Computed values

Formula, Symmetry, Case, Theory, Remark, Result
baddeleyite-type HfO2, -, "F incorporated on the O sublattice next to a vacancy on the O sublattice, q = -2, S = 1/2, 4-fold and 3-fold coordinated O sites with mean Hf–O distances of 2.20 and 2.08 Å, approximate C1 symmetry", r2SCAN on HSE06 geometries, -, integrated spin density summed over all F sites 0.00 electrons; integrated spin density summed over all Hf sites 0.68 electrons; integrated spin density summed over all O sites 0.32 electrons
α-quartz SiO2, P3221, "F on O's site next to Sn on Si's site, charge 0, spin 1/2, about C1 symmetry", DD-PBE0 on HSE06 geometries, -, integrated spin density summed over all F sites 0.00 electrons; integrated spin density summed over all O sites 0.47 electrons; integrated spin density summed over all Si sites 0.01 electrons; integrated spin density summed over all Sn sites 0.52 electrons
Ga1 In1 O4 Zn1, P2/m, "F incorporated on the O sublattice next to a F interstitial defect, Ga and Zn arranged in rows, defect charge +1, total spin 1/2, O position surrounded by 2 Ga and 2 Zn at an average distance of 1.99 Å, approximate point group C1", PBEsol on HSE06 geometries, -, integrated spin density summed over all F sites 0.02 electrons; integrated spin density summed over all Ga sites -0.01 electrons; integrated spin density summed over all In sites 0.00 electrons; integrated spin density summed over all O sites 0.94 electrons; integrated spin density summed over all Zn sites 0.05 electrons
wurtzite GaN, P63mc, "vacancy of Ga next to interstitial F, charge +1, spin 3/2, about C3v symmetry", PBEsol on HSE06 geometries, a state with opposed spins is lower; the ground state is unsure, integrated spin density summed over all F sites 0.08 electrons; integrated spin density summed over all Ga sites 0.03 electrons; integrated spin density summed over all N sites 2.89 electrons